Calculated properties

formula & system & method & bond distance d(O–H) for the H with the most positive atomic charge [angstrom] & zero-point energy [kJ mol⁻¹] & coordination number of the W center \\
\hline
aqueous [WO$_{2}$(C$_{2}$H$_{3}$O$_{2}$)(OH)$_{2}$(H$_{2}$O)]⁻ ion & distorted octahedral, singlet, ligand bound by 1 carboxyl O; ligand, in any protonation state: acetate & B3LYP-D4/C-PCM with no outer waters & 0.970 & 283.4 & 6 \\